| Compound | Symmetry | System | Method | Formation energy from the elements [eV/atom] |
|---|---|---|---|---|
| BaIrO5 | P-1 | - | r2SCAN | -1.3 |
| Rb2NiO2 | I4/mmm | - | r2SCAN | -1.3 |
| Ag2CdSnTe4 | I-4 | no spin | HSE06+D3 | -0.2 |
| GaV3O9 | C2/c | - | HSE06 | -2.3 |